Computed values

Interstitial P in Ir [Fm-3m] (under 1 bar each of PH3 and H2, if no compound forms) was studied in DFT (r2SCAN) (remark: not checked against measurements; the small cell strains the interstitial, raising its energy), where its common logarithm of the equilibrium P-to-host atom ratio in solid solution at 100 °C equals -43.5, its common logarithm of the equilibrium P-to-host atom ratio in solid solution at 400 °C equals -24.0 and its common logarithm of the equilibrium P-to-host atom ratio in solid solution at 800 °C equals -14.9.

Within RPBE on rescaled r²SCAN geometries, P bound to a monovacancy in cubic Rh [#225] (equilibrium vacancies, 1 bar P2, compound formation excluded) (remark: not checked against measurements; it has a very soft mode at the vacancy, so its vibrations are rough; beyond the dilute limit, so only a formal value) is found to have a common logarithm of the equilibrium P-to-host atom ratio in solid solution at 100 °C of 9.0, a common logarithm of the equilibrium P-to-host atom ratio in solid solution at 400 °C of 3.9 and a common logarithm of the equilibrium P-to-host atom ratio in solid solution at 800 °C of 1.7.